4H-SiC, Sc atom occupying a C lattice site, 4H polytype, hexagonal (h) C site, charge +1, Sc relaxed off the site, like an interstitial beside a vacancy, no free-carrier scattering, 1e20 defects/cm³, averaged over directions
functional: r²SCAN + T-matrix and Boltzmann transport
remark: this method missed its lab check on dopants that give free carriers; the defect's scattering is probably a little low
loss of lattice thermal conductivity (LTC) at room temperature: 59 %
added lattice thermal resistivity Δ(1/κL) at room temperature: 3.4 m K/kW